When nickel substituting for silicon (Ni_Si) in L21 Co₂FeSi (substitution level 1/8) is calculated with r²SCAN+rVV10, the substitution energy is 1.5 eV. When orthorhombic Cr₁₅Sb (space group Immm, #71) (two solute atoms near each other) is calculated with DFT-r2SCAN, the shortest distance between the two Sb atoms is 2.615 Å. We ran DFT-PBEsol on monoclinic YSc₅C₂ (space group C2/m, #12) (remark: doubtful: it relaxed to a cell whose proportions differ from the given one's by over 8%) and found that its volume is 20 Å³/atom. We ran HISS on the (10-10) surface of rhombohedral KBr₃ (space group R-3m, #166) (10.7-Å-thick slab) (remark: doubtful: it includes the strain energy of another functional's geometry) and found that its surface energy is 0.1 J/m2.